First-principles data

We ran DFT-PBEsol on Ba₆Mg₂₃ in Fm3̄m and found that its K_0 is 26 GPa.
When the (0 0 1) face of Ba₃Lu₂O₅Cl₂ in I4/mmm is calculated with DFT-r2SCAN, the E_vac − E_VBM is 5.43 eV.
We ran DFT-r2SCAN on Ba₇CuAl₁₇Se₃₂ in P1 and found that its formation energy from the elements is -1.39 eV per atom.
When the (0 0 1) face of Ni₃Al₂Si₃ in P4/nmm is calculated with RPA, on RPBE's structures, the CO adsorption energy (RPA) is -1.03 eV.
When Nd₅Zn₄Cl₂ in I4/mmm is calculated with r2SCAN+rVV10 (remark: 4f moments left out; the magnetic order is undecided), the maximum local moment m_max is 0.08 Bohr magnetons, the net magnetization is 0.02 T, the modulus of the electron spin polarization P(E_F) is 10 % and the energy change from FM to the most stable non-FM ordering is 2 meV per magnetic atom.
When Tl₆Ti₂O₇ in R3̄ is calculated with r2SCAN+rVV10, the formation energy from the elements is -1.77 eV per atom.
When tetradymite (Bi₂Te₂S) is calculated with r2SCAN+rVV10, the mass per unit volume is 7.33 g/cm^3, the energy relative to competing phases is -11 meV atom⁻¹ and the E_coh per atom is 2.98 eV per atom. Experiment gives it a density of 7.332 g/cm³ (tetradymite, natural mineral).
We ran DFT-r2SCAN on the (0 0 1) face of K₁₅Ga₇Al₈O₂₈(NH₂)F₃ in P1 and found that its γ_surf is 0.67 J/m^2.
When Sm2Ge2O7 in Fd-3m is calculated with r2SCAN+rVV10 (remark: 4f levels left out), the calculated bandgap energy is 3.67 eV.
We ran r2SCAN+rVV10 on Al₂TiSe₄ in P3̄m1 and found that its sliding barrier ΔE_slide is 1.38 meV Å⁻² and its sliding energy barrier (higher value if there are two interlayer gaps) is 1.38 meV Å⁻².
We ran DFT-r2SCAN on BaTa₂O₆ in P6₃/mcm (remark: without LO-TO splitting) and found that its maximum zone-center phonon frequency (no LO-TO splitting) is 774 1/cm.
When the (0 1 0) face of HfCu₆Ga₂Al₂Ge₂ in Immm is calculated with DFT-r2SCAN, the E_ad (intact NH₃, r2SCAN) is -1.34 eV.
We ran DFT-r2SCAN on the (3 0 1) face of Mo₃NiPt₂ in P2₁/m (spin-paired calculation) and found that its γ_surf is 2.61 J/m^2.
We ran DFT-r2SCAN on KNb₂O₄ in Pmmn (remark: the magnetic order is undecided) and found that its magnetic moment per atom is 0.04 μB per atom.
When La₃Y₂Ge₃ in P6₃/mcm is calculated with DFT-r2SCAN, the atomic volume is 28.4 A^3/atom.
When a neutral vacancy on the Sb sublattice (V_Sb) in RuPt₂Sb₂As₂Te₂ in Pbca is calculated with r2SCAN+rVV10, the vacancy-induced Δμ_tot is 1 Bohr magnetons.
When the (001) surface of HgIn2SiSe4S2 in P-4 is calculated with HSE06, as a correction to r2SCAN+rVV10, the ionization energy of the lowest-energy surface (HSE06) is 6.75 eV and the E_vac − E_C (HSE06) is 5.12 eV.
We ran DFT-PBEsol on Ta₂ZnC in P3̄m1 and found that its atomic volume is 14.0 A^3/atom.
When BaIn₂O₄ in Fd3̄m is calculated with DFT-HSE06, the magnetic moment per atom is 0.00 μB per atom.
When Al2P2SeS7 in P-4 is calculated with HSE06+D3, the calculated bandgap energy is 2.93 eV.
We ran DFT-r2SCAN on Hf₉GaGe₄ in I4/mcm and found that its magnetic moment per atom is 0.00 μB per atom.
When Sc₄Mg₁₁Si in P6̄m2 is calculated with DFT-r2SCAN (remark: the magnetic order is undecided), the magnetic moment per atom is 0.17 μB per atom.
We ran r2SCAN+rVV10 on the (102) surface of Ga2GeTe in I-42d and found that its γ_surf is 0.76 J/m^2.
When V₂Ni₃Si in P6₃/mmc is calculated with DFT-r2SCAN, the maximum local moment m_max is 1.28 Bohr magnetons, the net magnetization is 0.64 T, the modulus of the electron spin polarization P(E_F) is 2 % and the energy change from FM to the most stable non-FM ordering is 9.9 meV per magnetic atom.